First-principles data

When SiHCl$_{3}$* → SiCl$_{3}$* + H* on the Ni-terminated δ-Ni$_{2}$Si(100) surface (b < a < c setting) with 13.4 Si/nm² preadsorbed (supercell area of 1.05 nm²) is calculated with r2SCAN+rVV10//rev-vdW-DF2 (remark: the same calculation in rev-vdW-DF2 missed its lab check on clean surfaces' barriers; the surface itself rearranges; it binds differently on the clean surface), the energy of the transition state less that on the clean surface, both relative to the gas is 1.79 eV.
We ran PBEsol on HSE06 geometries on a defect pair of a substitutional silicon impurity at the hafnium site and hydrogen in an interstitial position in ordered Hf$_{0.5}$Zr$_{0.5}$O$_{2}$ (Pc) (polar orthorhombic phase, Hf and Zr in alternate (001) planes, charge 0, spin 1/2, about C1 symmetry, nucleus: Hf with 7 O at 2.09 to 2.28 Å, 3.17 Å from the atom with the most spin) (remark: this charge is never the stable one) and found that its net spin on the atom (in its Voronoi cell) is 0.004 electrons.
We ran r2SCAN on Pt migration by the vacancy mechanism in MoC (P-6m2) (on Mo's site, paired with a vacancy of Mo) (remark: this method missed its lab check) and found that its activation energy of diffusion at a fixed vacancy concentration is 2.53 eV.
We ran harmonic transition-state theory on RPBE//rev-vdW-DF2 on the loss of one Cl atom from adsorbed MoOCl$_{4}$ to the Mo(321) surface, leaving MoOCl$_{3}$* and Cl*, at a CH$_{3}$ precoverage of 7.2 per nm² (supercell area of 1.11 nm²) (remark: the saddle has no imaginary mode on a rigid slab; the layer rearranges into a higher form than its reference, and a lower one may exist; the search may have missed a lower arrangement of the layer; any barrier to entering the layer is left out; may be too fast, as any rise to the separated fragments isn't counted) and found that its log10 of the reaction probability per collision from the gas (300 °C, if the layer doesn't block it) is -11.3.
When Al on Hf's site next to a vacancy of O in HfO2 (Pca21) (charge 0, spin 1/2, on the O site with 4 Hf at a mean 2.18 Å, about C1 symmetry, nucleus: O with 3 Hf at 2.04 to 2.15 Å, 5.09 Å from the atom with the most spin) is calculated with r2SCAN on HSE06 geometries (remark: the electron may be partly the host's own), the quadrupole coupling eQVzz/h of ¹⁷O is 1.97 MHz and the net spin on the atom (in its Voronoi cell) is 0.013 electrons.
We ran G0W0 from r2SCAN + r2SCAN relaxation energies on Ru on Mg's site in MgAl2O4 spinel (Fd-3m) (remark: less sure for a partly filled d or f shell; an unsure finite-size correction; the carriers may be the host's own; a charge may not be stable; the host's gap may be too narrow; not converged with the cell's size; not checked against measurements) and found that its transition level above valence band (+3/+2) is 1.45 eV.
When the dication [La(C$_{2}$HO$_{4}$)(H$_{2}$O)$_{7}$]²⁺ in water (capped square antiprismatic, singlet, ligand bound by 2 carboxyl O, protonated at carboxyl O; ligand, in any protonation state: oxalate) is calculated with B3LYP-D4/C-PCM with no outer waters, the O-H bond length of the most positive H is 0.983 Å, the zero-point energy is 531.2 kJ/mol and the coordination number of La is 9.
We ran HSE06 on Y on La's site next to Zr on La's site in hexagonal La2O3 (P-3m1) (charge 0, spin 1/2, about Cs symmetry, nucleus: La with 7 O at 2.39 to 2.79 Å, 3.5 Å from the atom with the most spin, mean of 2 alike) (remark: this charge is never the stable one) and found that its net spin on the atom (in its Voronoi cell) is 0.069 electrons, its net p spin on the atom (in its PAW sphere) is 0.002 electrons, its net d spin on the atom (in its PAW sphere) is 0.028 electrons and its net f spin on the atom (in its PAW sphere) is 0.008 electrons.
When S substituting for O near the interface of amorphous HfO$_{2}$ on single-layer MoS$_{2}$ (1.2 Å from interface 1 in a-HfO$_{2}$, coordinated by 3 Hf) is calculated with TASK (remark: one site in one model; includes a wider rearrangement of the stack; the same calculation in HSE06 missed its lab check), the effective correlation energy U (charge +1) is -0.31 eV.
When the scission of the Si-N bond of SiF$_{3}$-NHSiH$_{3}$ (a Si3N4 model cluster) by OH⁻ in aqueous solution (with 2 extra explicit water molecules and 1 M etchant, via an associative route) is calculated with DLPNO-CCSD(T)/CBS//B3LYP-D4 plus ωB97M-V/SMD solvation (remark: this method missed its lab check), the Gibbs energy of the reactant complex relative to the separated reactants (25 °C) is -5.2 kJ/mol, the Gibbs energy of the first transition state relative to the separated reactants (Si-O forms and H transfer, 25 °C) is 23.2 kJ/mol, the Gibbs energy of the first intermediate relative to the separated reactants (adduct, 25 °C) is -82.1 kJ/mol, the Gibbs energy of the second transition state relative to the separated reactants (H transfer, 25 °C) is -17.7 kJ/mol, the Gibbs energy of the second intermediate relative to the separated reactants (adduct, 25 °C) is -20.9 kJ/mol and the Gibbs energy of the product complex relative to the separated reactants (25 °C) is -103.3 kJ/mol.
When the reaction ScCp2Cl* → Sc(cyclo[CCHCHCHCH])CpCl* + H* on Al/Sc-terminated Al3Sc(111) precovered with 6.9 Cl per nm² (supercell area of 2.03 nm²) is calculated with optB88-vdW//rev-vdW-DF2 (remark: the same calculation in rev-vdW-DF2 missed its lab check on clean surfaces' barriers), the energy of the transition state less that on the clean surface, both relative to the gas is 0.72 eV.
We ran DD-PBE0 on H_i in a-In-Ga-Sn-O (In:Ga:Sn = 4:1:1) (remark: a learned potential made the glass; not checked against measurements; some of its traps are shallow in r2SCAN, and may ionise in a larger cell) and found that its standard deviation over sites of the transition level (+1/-1) is 0.31 eV and its standard deviation over sites of the transition level (+1/-1, after any downhill hop at each charge) is 0.29 eV.